Computed values

formula & space group & system & functional & remark & binding energy to the dislocation (positive if they attract, Fermi level 0.51 eV above the valence band) [eV] & binding energy to the dislocation (positive if they attract, Fermi level 2.61 eV above the valence band) [eV] \\
\hline
hexagonal carborundum (SiC) & #186 & Cu dopant on the Si sublattice at the C core of the 90° Shockley partial on the basal plane, 4H polytype, Burgers vector 1/3⟨1-100⟩, line along ⟨11-20⟩, glide plane (0001), core structure: glide set, with the single-period reconstruction, one defect per 12.3 Å of line & HSE06 on r2SCAN geometries & the same calculation in r2SCAN missed its lab check in Si & 1.89 & 1.00 \\